Computed values

RbCeTe4 (space group P4/nbm, tetragonal); r²SCAN+rVV10; nearest-neighbour Te–Te distance 2.79 Å; Ce–Te nearest-neighbor distance 3.29 Å; Rb–Te nearest-neighbor distance 3.75 Å
La2Ni2Pd (space group P4/mbm, tetragonal); r2SCAN; nearest-neighbour Ni–Ni distance 2.39 Å; La–Ni nearest-neighbor distance 2.82 Å; Ni–Pd nearest-neighbor distance 2.93 Å
BaSiB2Se6 (space group P1, triclinic); r2SCAN; B–Se nearest-neighbor distance 2.04 Å; Si–Se nearest-neighbor distance 2.26 Å; Ba–Se nearest-neighbor distance 3.44 Å
Sr2NiPdP2 (space group P-6m2); r2SCAN; Ni–P nearest-neighbor distance 2.33 Å; Pd–P nearest-neighbor distance 2.33 Å; Sr–Ni nearest-neighbor distance 3.20 Å
CePm2SmN4 (space group P2/m, monoclinic); r2SCAN; Ce–N nearest-neighbor distance 2.49 Å; Sm–N nearest-neighbor distance 2.53 Å; Pm–N nearest-neighbor distance 2.54 Å
Na2PuBr6 (space group Pnnm, orthorhombic); r²SCAN+rVV10; Pu–Br nearest-neighbor distance 2.76 Å; Na–Br nearest-neighbor distance 2.90 Å
La3Ru2 (space group R-3c, rhombohedral); r2SCAN; La–Ru nearest-neighbor distance 2.83 Å
MgV6O5F19 (space group P1, triclinic); r²SCAN+U+rVV10; V–O nearest-neighbor distance 1.59 Å; V–F nearest-neighbor distance 1.70 Å; Mg–F nearest-neighbor distance 1.87 Å
GdB6O9(OH)3 (space group R3c, rhombohedral); r2SCAN; H–O nearest-neighbor distance 0.98 Å; B–O nearest-neighbor distance 1.36 Å; Gd–O nearest-neighbor distance 2.38 Å
RaAc2PtO5 (space group P4/mbm, tetragonal); r2SCAN; Pt–O nearest-neighbor distance 2.03 Å; Ac–O nearest-neighbor distance 2.44 Å; Ra–O nearest-neighbor distance 3.02 Å
AuTiS2 (space group P63/mmc, hexagonal); r2SCAN; Au–S nearest-neighbor distance 2.31 Å; Ti–S nearest-neighbor distance 2.45 Å
PbSb2O6-type MnSb2O6; r²SCAN+U; Sb–O nearest-neighbor distance 1.99 Å; Mn–O nearest-neighbor distance 2.25 Å
FrSr2IO6 (space group R3, rhombohedral); r2SCAN; I–O nearest-neighbor distance 1.89 Å; Sr–O nearest-neighbor distance 2.41 Å; Fr–O nearest-neighbor distance 2.87 Å
AgHfTeO6 (space group C2/c); r2SCAN; Te–O nearest-neighbor distance 1.90 Å; Hf–O nearest-neighbor distance 2.03 Å; Ag–O nearest-neighbor distance 2.16 Å
ordered Ta0.8Nb0.2Se2 (space group R3m, rhombohedral); r²SCAN+rVV10; Nb–Se nearest-neighbor distance 2.60 Å; Ta–Se nearest-neighbor distance 2.60 Å
Ca2CuSb2 (space group Cmc21); r²SCAN+rVV10; Cu–Sb nearest-neighbor distance 2.63 Å; Ca–Cu nearest-neighbor distance 3.04 Å; Ca–Sb nearest-neighbor distance 3.08 Å
C13H11N3O (space group P-1, triclinic); r²SCAN+rVV10; H–N nearest-neighbor distance 1.04 Å; C–H nearest-neighbor distance 1.08 Å; C–N nearest-neighbor distance 1.16 Å; C–O nearest-neighbor distance 1.25 Å; nearest-neighbour C–C distance 1.39 Å
Sc13Zr3 (space group Amm2, orthorhombic); r2SCAN; Sc–Zr nearest-neighbor distance 3.17 Å; nearest-neighbour Sc–Sc distance 3.19 Å
Sr3Mg2Zn2 (space group Pbcm); r2SCAN; Mg–Zn nearest-neighbor distance 2.82 Å; Sr–Zn nearest-neighbor distance 3.17 Å
TaNb3N (space group P2/m); r2SCAN; Nb–N nearest-neighbor distance 2.08 Å; Ta–Nb nearest-neighbor distance 2.80 Å
Y8As4PSe3 (space group R-3m, rhombohedral); r2SCAN; Y–As nearest-neighbor distance 2.85 Å; Y–P nearest-neighbor distance 2.86 Å; Y–Se nearest-neighbor distance 2.93 Å
LaMg5Zn2 (space group Immm, orthorhombic); r2SCAN; Mg–Zn nearest-neighbor distance 2.72 Å; La–Zn nearest-neighbor distance 3.25 Å
Tl3Cu2CrF9 (space group C2/m, monoclinic); r²SCAN+U; Cr–F nearest-neighbor distance 1.91 Å; Cu–F nearest-neighbor distance 2.00 Å; Tl–F nearest-neighbor distance 2.75 Å
Ti2V2Al (space group C2/m, monoclinic); r2SCAN; nearest-neighbour V–V distance 2.60 Å; Ti–V nearest-neighbor distance 2.63 Å; V–Al nearest-neighbor distance 2.74 Å